Calculated properties

According to DFT-r2SCAN, NbNi3Al4 (Pm) has a mean distance from the Ni site to its 12 nearest neighbours of 2.673 Å. At the DFT-r2SCAN level, AuNi4 (C2/m) shows a mean distance from the Ni site to its 12 nearest neighbours of 2.568 Å.